Computed values

Formula; Space group; Case; experiment; Functional; Result
α-sodium aluminate; R-3m, no. 166; -2.4% equibiaxial strain in (0001); NaAlO2 (α-NaFeO2 type, R-3m): a = 2.868, c = 15.88 Å (high-pressure form, synthesised at 110 kbar and 900 C), density = 3.61 g/cm³ (high-pressure form, synthesised at 110 kbar and 900 C); PBE; "lattice parameter a 2.830 Å; c 16.20 Å; ρ_calc 3.634 g cm⁻³; mean NN distance 2.031 Å; minimum first-shell distance around O 1.929 Å; longest O bond length in the first coordination shell 1.929 Å"
C36 NbCo2; P6_3/mmc, no. 194; -; a = 4.74, c = 15.46 Å (C36); r2SCAN; "lattice parameter a 4.718 Å; c 15.40 Å; ρ_calc 9.431 g cm⁻³; mean NN distance 2.486 Å; minimum first-shell distance around Co 2.340 Å; longest Co bond length in the first coordination shell 2.379 Å"
Cu2PbPAs; P4mm, no. 99; at 6 gigapascals; -; PBE; "lattice parameter a 3.664 Å; c 7.293 Å; ρ_calc 7.468 g cm⁻³; mean NN distance 2.481 Å; minimum first-shell distance around P 2.374 Å; longest P bond length in the first coordination shell 2.374 Å"
Sc3Y2Al3N8; Cm, no. 8; -2.4% equibiaxial strain in (010); -; r2SCAN; "lattice parameter a 9.697 Å; b lattice parameter 4.612 Å; c 9.129 Å; ρ_calc 4.720 g cm⁻³; mean NN distance 2.033 Å; minimum first-shell distance around N 1.893 Å"
Ag5NiSn2; Pmm2, no. 25; uniaxial strain ∥ [001]: +2.4%; -; LDA; "lattice parameter a 4.542 Å; b lattice parameter 5.644 Å; c 5.225 Å; ρ_calc 10.36 g cm⁻³; mean NN distance 2.750 Å; minimum first-shell distance around Sn 2.669 Å"